formula; space group; theory; theoretical band gap [eV]; experimental value
scandium(III) sulfide (Sc₂S₃); P2₁/m; r2SCAN+rVV10; 1.53; Sc2S3 (Fddd): band gap 2.78 eV
TlGaF₄; I4/mcm; DD-r2SCANH with spin-orbit coupling; 6.99; -
SrAg₂GeSe₄; I222; HSE06; 0.73; -
Ca2Rh6B; Fm-3m; GGA-PBEsol; 0.00; -
In₃SbS₆; P2₁/m; HSE06; 2.28; -
wolframite-type indium vanadate; -; r²SCAN; 1.98; -
Na₈Au₂Te₅Cl₃₀; P-1; r2SCAN+rVV10; 2.06; -
Ca₂BiI; R-3m; HSE06; 1.58; -